At the full matrix elements in PBEsol, on HSE06's bands level, ZnBe3Se4 (space group P-4m2) (carriers: holes) shows a μp (full-matrix-element calculation) of 160 cm2/V·s.
According to full matrix elements in PBEsol, on HSE06's bands, LiAl3GeSb2 (space group Imm2) (carriers: holes) has a μp (full-matrix-element calculation) of 890 cm2/V·s.